With r2SCAN, we obtain for Bi incorporated on the Te sublattice in monoclinic Ag2GeSeTe2 (Cm) (site fraction 1/12) a lattice constant a of 7.533 Å, a lattice constant b of 13.21 Å, a lattice constant c of 7.109 Å, a mean distance from the doped site to its 4 nearest neighbours of 2.792 Å and a change in volume per atom of 0.209 %. Calculations on monoclinic Mg-Ag-In-Hg compound Mg4Ag6InHg (P2/m) with HSE06 yield a volume of 19 Å³ per atom. With SCAN+rVV10, we obtain for a (0001)-oriented surface of hexagonal Ni-Fe compound Ni3Fe (P63/mmc) (6.0 Å thick film) a work function of 5.2 eV. With LDA, we obtain for a (100)-oriented surface of orthorhombic AlGaBAs3 (Imm2) (5.6 Å thick film) a work function of 5.2 eV. Calculations on a (110)-oriented surface of cubic Mn2IrSi (manganese iridium silicide) (F-43m) (6.1 Å thick film) with PBEsol (remark: doubtful) yield a calculated band gap of 0.0 eV. Calculations on a (001)-oriented surface of tetragonal Nb-Mo compound NbMo2 (I4/mmm) (9.5 Å thick film) with LDA (remark: doubtful: it includes the strain energy of another functional's geometry) yield a surface energy of 4.1 J/m². With N12, we obtain for Bi incorporated on the Ti sublattice (4-fold site) in tetragonal BaTi4O6 (barium titanium oxide) (P4/mmm) (site fraction 1/12) a density of states within about 0.4 eV of the Fermi level of 0.462 states/eV per atom. With PET-OMat-S (machine-learned potential), we obtain for a neutral Co-site vacancy in tetragonal Ti-Co-Ag-Al compound TiCoAgAl (P4mm) (32-site supercell, all Δμ = 0 relative to the elemental phases) a formation energy of 1.5 eV.